First-principles data

Compound; Space group; Case; Method; Formation energy of the defect with the Fermi level at mid-gap, under growth conditions that favour it [eV]
Ge3Si13; P1; Ir on Ge's site; the study of a defect (r²SCAN, against HSE06's band edges); 2.10